Simulation summary

HfSiO4 in I41/amd, Al on Si's site next to Y on Hf's site, charge -1, spin 1/2, about Cs symmetry, nucleus: Y with 8 O at 2.17 to 2.40 Å, part of the defect, 2.28 Å from the atom with the most spin
functional: r²SCAN on HSE06 geometries
remark: the isotropic part lacks core polarization
isotropic part of the ⁸⁹Y hyperfine tensor: 4.73 MHz
anisotropic ⁸⁹Y hyperfine parameter b (A∥ = a + 2b): 0.22 MHz

copper dialuminide in I4/mcm, No. 140, tin atoms randomly occupying aluminum lattice sites, 18% of Al sites, equivalent to 11.9 per 100 total lattice sites, no thermal vibrations, isotropic average
functional: r²SCAN + Kubo-Greenwood on PBEsol geometries
residual (zero-temperature) resistivity: 6.2 μΩ·cm
residual electrical resistivity normalized by defect concentration: 0.52 μΩ cm per % of sites

germanium in Fd-3m, No. 227, Ge-site Cu at a perfect (undissociated) screw dislocation, Burgers vector 1/2⟨110⟩, line along ⟨110⟩, core structure: glide set, reconstructed with a double period, one defect per 16.1 Å of line
functional: HSE06 on r²SCAN geometries
remark: the same calculation in r2SCAN missed its lab check in Si; an electronic state is unsure
dislocation binding energy (positive = attractive), E_F at 48% of the gap above the VBM, charge -1 at the core and -2 in the bulk: 1.22 eV
segregation energy to the dislocation for charge state -1, sign chosen so that positive means attraction: 1.23 eV

rutile (titanium(IV) oxide), platinum-for-titanium substitution (Pt_Ti), charge +1, spin 1/2, about C1 symmetry, nucleus: O with 3 Ti at 1.92 to 2.05 Å, 2.77 Å from the atom with the most spin
functional: r²SCAN on HSE06 geometries
atomic spin population (Voronoi partitioning): 0.016 electrons

3C-SiC in F-43m, Au on Si's site, 3C polytype, charge 0, spin 3/2, about Td symmetry, nucleus: Si with 4 C at 1.88 to 1.89 Å, 6.18 Å from the atom with the most spin, mean of 12 alike
functional: PBEsol on HSE06 geometries
atomic spin population (Voronoi partitioning): 0.005 electrons

underdense amorphous InGaZnO4 of density 5.24 g/cm³, metal atom (of those within 4 Å) whose 1s level changes most at an O vacancy (charge +2)
functional: LAK ΔSCF on r²SCAN geometries
remark: not checked against measurements; a learned potential made the glass; without the cell's charged background, about 0.2 eV higher per unit of positive charge; some sites aren't minima in HSE06; most sites include a lasting rearrangement of the glass
average Zn 2p binding energy shift for 21 sites occupied by Zn, with respect to the Zn average in the defect-free film: 0.59 eV
minimum Zn 2p core-level shift (CLS) across 21 Zn sites, referenced to the mean Zn binding energy in the defect-free film: -0.75 eV
highest Zn 2p core-level shift among 21 Zn sites, relative to the mean Zn 2p binding energy of the defect-free film: 1.29 eV
mean Zn 2p core-level binding-energy shift over the 12 sites bonded to 3 O (relative to the Zn mean in the defect-free film): 0.77 eV

a-In–Ga–Zn–O with cation ratio In:Ga:Zn = 4:2:3, In atom (with a share of the trapped electrons; neighbours O at 2.08, 2.15 and 2.16 Å; nearest metal In at 2.83 Å; 4.87 Å from the defect) at interstitial H (charge -1; as a hydroxyl; nearest metals Zn at 2.4 Å, In at 2.7 Å, In at 2.8 Å, In at 2.8 Å and Ga at 3.4 Å)
functional: r²SCAN ΔSCF
remark: not checked against measurements; a learned potential made the glass; it may ionize in a larger cell; metals trap two of the electrons, and in HSE06 such forms are almost never as stable as charge +1; includes a lasting rearrangement of the glass; without the cell's charged background, about 0.2 eV higher per unit of positive charge
In 3d core-level binding energy shift relative to the In average in the defect-free film: -0.46 eV

monoclinic HfO2 in P21/c, N on O's site next to Nb on Hf's site, in its lowest form at each charge
functional: r2SCAN meta-GGA
remark: not checked against measurements
relaxation volume (charge state -1, electron reservoir at the VBM): 1.6 Å³
relaxation volume at charge -1, Fermi level at the bottom of the conduction band: 0.7 Å³

atomic Al adsorbed on Al-terminated RuAl(100) precovered with 14.9 Al per nm², A = 1.61 nm²
functional: rev-vdW-DF2
remark: the layer is metastable
minimum Al-Al bond length between adsorbate and surface: 2.70 Å

HCOOH adsorbed on the bare (111) facet of Pd, intact molecule, surface coverage 0.95 nm^-2
functional: r²SCAN+rVV10
shortest O-Pd bond length between adsorbate and surface: 2.20 Å
largest change in C–O bond distance upon adsorption: -0.038 Å
largest change in O–H bond distance upon adsorption: 0.037 Å
largest change in C–H bond distance upon adsorption: -0.003 Å

missing O atom near the interface of amorphous La2O3 with amorphous HfO2, 5.4 Å into the amorphous HfO2 from interface 1, total charge +1, reaction: H in the O vacancy → the vacancy + H on a nearby anion
functional: HISS
remark: one path at one site in one model; not checked against measurements
reaction energy ΔE_r (E_FS − E_IS): 2.76 eV

PtAl2 in Fm-3m, Ti migration by the vacancy mechanism, on Al's site, paired with a vacancy of Al, rich limits set by the pure elements or spontaneous vacancies, ignoring other compounds
functional: r2SCAN meta-GGA
remark: this method missed its lab check; diffusion in real samples may be far faster
activation energy of diffusion with equilibrium vacancies, Pt-rich: 2.07 eV
activation energy of diffusion with equilibrium vacancies, Al-rich: 3.52 eV

gas-phase dissociative electron attachment e⁻ + LaH(OiPr)2 → La(OiPr)2 + H⁻
functional: B2GP-PLYP-D3(BJ)//ωB97X-D3(BJ)
remark: not checked against measurements
E_th (thermochemical, 0 K): 2.13 eV

Si–O bond-breaking reaction of the OH⁻ anion with the hafnium silicate cluster SiF3-OHf(OH)3 in water, explicit solvation by 3 further H2O, 1 mol dm⁻³ etchant, by an associative mechanism
functional: PBE0-D3(BJ)/SMD//B3LYP-D4
remark: this method missed its lab check; includes the metal's uptake of water; the metal may hold too few waters; forms with a further bridge, which can be much lower, were left out
reactant-complex free energy at 25 °C, referenced to the free reactants: -71.1 kJ/mol
ΔG at 25 °C from the separated reactants to the first transition state (Si–O bond formation with hydrogen transfer): -49.4 kJ/mol
G(first intermediate, adduct) − G(separated reactants) at 25 °C: -83.8 kJ/mol
G_rel of the 2nd TS (2 H transfers, T = 25 °C, zero at isolated reactants): -46.3 kJ/mol
relative Gibbs energy of the adduct INT2 (25 °C, separated reactants as zero): -66.1 kJ/mol
Gibbs free energy of TS3 (Si–O bond formation with H transfer) relative to the separated reactants at 25 °C: -43.2 kJ/mol

tetragonal (P42/nmc) Hf0.5Zr0.5O2 with Sc on 12.5% of the cation sites and Mo on 6.25% of the cation sites, stress-free, one quasi-random Hf13Zr13Sc4Mo2O64 cell
functional: r²SCAN+rVV10
ECN of Mo: 4.2
mean bond length at Mo sites: 1.816 Å
ECN of O: 3.2
mean bond length at O sites: 2.107 Å

Zn replacing Hf near the interface of an amorphous HfO2 layer on amorphous InGaZn4O7, a-HfO2 side, 1.0 Å from interface 2, site with 7 O nearest neighbors
functional: TASK
remark: one site in one model; a metastable level in HSE06; includes a wider rearrangement of the stack; involves a charge at which the stack's own anions bond to each other; not converged with the cell's size; the same calculation in HSE06 missed its lab check
thermodynamic charge-state transition energy (+2/+1) measured from the valence band top of amorphous InGaZn4O7: 0.37 eV

Al4AsSb3 in P-43m, No. 215, lithium interstitial (Li_i), atomically ordered alloy
functional: r²SCAN+rVV10 with HSE06 band edges
remark: a lower state may be missing
most positive stable charge state: 1 e
lower limit of the stable charge states: 0.00 e

gaseous ZrHF3, name: trifluorohydridozirconium
functional: binary-encounter-Bethe (BEB) theory on G0W0 levels//ωB97X-D3(BJ)
remark: not checked against measurements
electron collisional ionisation rate coefficient in a Maxwellian plasma with kT_e = 2 eV: 6.4e-17 m³/s
electron collisional ionisation rate coefficient in a Maxwellian plasma with kT_e = 3 eV: 7.3e-16 m³/s
electron collisional ionisation rate coefficient in a Maxwellian plasma with kT_e = 5 eV: 6.3e-15 m³/s
electron collisional ionisation rate coefficient in a Maxwellian plasma with kT_e = 10 eV: 4e-14 m³/s

gaseous BH(iPr)2, name: diisopropylborane
functional: CCSD(T)//ωB97X-D3(BJ)
vertical ionization potential: 10.06 eV
first adiabatic ionization energy: 9.14 eV

hexagonal La2O3(0001) hydroxylated to 10.0 OH groups per nm², band of the O-H stretch of hydrogen-bonded OH bonded to Hf and two La (one mode per cell) at the reacting site before the step O-HfCl3* + H2O → O-HfCl2(OH)* + HCl (earlier: HfCl4 binds at O-H and loses Cl as HCl), simulation cell of 1.2 nm²
functional: rev-vdW-DF2
remark: not checked against measurements; one of several forms of this termination
I_IR per cell (E ⊥ surface): 0.3 km/mol

MgO in Fm-3m, Ni on Mg's site, charge 0, spin 1, about Oh symmetry, nucleus: Ni with 6 O at 2.11 Å, part of the defect and with the most spin
functional: DD-PBE0 on HSE06 geometries
remark: not checked against measurements
C_Q(⁶¹Ni): 0.00 MHz

RuCp2 adsorbed on fluorinated α-Al2O3(1-102), with 8.2 terminal F and 8.2 bridging F per nm², intact molecule, surface coverage 0.82 nm^-2
functional: r²SCAN+rVV10
remark: the clean slab may have lower forms; the surface is metastable, as it has a lower form; a bond of the surface opens
q_ads (Bader, net): 0.27 e
VL shift upon adsorption: -3.06 eV

a-In–Ga–Zn–O with cation ratio In:Ga:Zn = 5:1:3, Zn atom (neighbours O at 1.99, 2.01, 2.08, 2.11 and 2.20 Å; nearest metal Zn at 2.86 Å), pristine, quenched model 5
functional: r²SCAN ΔSCF
remark: not checked against measurements; a learned potential made the glass
Zn 2p core-level binding energy shift relative to the Zn average in the defect-free film: -0.14 eV

Ir(hfac)(CO)2 adsorbed on Ir(211) precovered with 5.5 O per nm², 1.82 nm² cell, hfac: hexafluoroacetylacetonate
functional: RPBE//rev-vdW-DF2
remark: the same calculation in rev-vdW-DF2 missed its lab check on clean surfaces; the layer rearranges into a higher form than its reference, and a lower one may exist; the search may have missed a lower arrangement of the layer
chemisorption or physisorption energy (negative if bound): 1.43 eV